First-principles data

According to r2SCAN, the (211) facet of Ca6Zn2N (Fm-3m) has a surface energy γ of 0.63 J m⁻². At the r2SCAN level, ScTiO (P4/nmm) shows a G of 76 GPa and a Young's modulus E of 194 GPa. At the r2SCAN level, strontium hydride (Fm-3m) shows a ΔH_f of -0.64 eV per atom. Experiment gives SrH2 (distorted PbCl2 type, Pnma) a formation enthalpy of -42.3 kcal/mol, or -0.611 eV/atom. At the r2SCAN level, the (011) facet of Co2CuGe2 (Pmma) shows a surface energy γ of 1.53 J m⁻². At the r2SCAN level, CaPtGe2 (Immm) shows a magnetic moment per atom of 0.00 μ_B/atom. According to r2SCAN, the (311) facet of Sr6ZrO8 (Fm-3m) (remark: may be polar) has a surface energy γ of 1.19 J m⁻². According to r2SCAN+rVV10, PbCl2-type barium bromide chloride has an average volume per atom of 32.3 A^3/atom. At the the RPA on formation and cohesion (on r2SCAN's orbitals) level, Ba5Sb3H (I4/mcm) shows a cohesive energy E_coh from ACFDT-RPA of 3.32 eV per atom and a random-phase-approximation (RPA) formation energy of -1.16 eV per atom. At the r2SCAN level, CaRh5As3 (Cmcm) shows a ρ_calc of 8.42 g/cc, an energy relative to competing phases of 130 meV per atom, a cohesive energy per atom of 4.83 eV per atom and a density of states at the Fermi level of 0.42 per eV per atom. At the HSE06 level, V2SiO5 (I41/amd) shows a HSE06 Young's modulus of 233 GPa, a G of 89 GPa, an incompressibility of 205 GPa and a smallest directional shear modulus of 76.9 GPa. According to r2SCAN+DMFT at 600 K with a fixed double counting, KMn3S6 (P-3m1) has a proportion of states on the magnetic ions at the poorer edge of the DMFT band gap, defined as 0 if the gap is absent or set by a broad band of 0.00 %. At the r2SCAN level, CrGa4 (Pnnm) shows a bulk elastic modulus of 61 GPa. According to r2SCAN, Cs2AgF6 (I4/mmm) (remark: the magnetic order is undecided) has a largest atomic magnetic moment of 0.38 μ_B, a μ_0M_s of 0.06 T and an energy of the lowest non-ferromagnetic order relative to the ferromagnetic state of 1 meV per magnetic atom. At the r2SCAN level, ordered V3W1.5Mo0.5 (P2_1/m) shows a ΔH_f of -0.08 eV per atom. At the r2SCAN level, CoPt3O6 (Cmmm) shows a ΔH_f of -0.76 eV per atom. According to r2SCAN, the (103) facet of ScCu2Si2 (I4/mmm) has a workfunction of 4.50 eV. At the r2SCAN level, zinc-blende magnesium selenide shows a G of 18 GPa and a Young's modulus E of 47 GPa. According to r2SCAN, HoTiSi (P4/nmm) has an average volume per atom of 20.3 A^3/atom. According to r2SCAN, Hf3Ti2Ga3 (P6_3/mcm) has an average volume per atom of 18.1 A^3/atom. At the r2SCAN level, ScNi2Si3 (I4/mmm) shows a ΔH_f of -0.68 eV per atom. At the r2SCAN+rVV10 level, the (10-1) surface of Ag2I3Br (P21/m) (remark: perhaps lowered by a distortion) shows a surface energy γ of 0.23 J m⁻². According to r2SCAN, Na2HgGeSe4 (I-4) has a bulk elastic modulus of 27 GPa. According to r2SCAN, TiWB2 (Amm2) has a ΔH_f of -0.82 eV per atom. According to the relaxation of a second structure type (r2SCAN), half-Heusler ScNiBi (F-43m) has a change in DFT band gap on transformation to the ZrBeSi-type structure of -0.26 eV and a ΔV/V for the transformation to the ZrBeSi structure type of -4.2 %.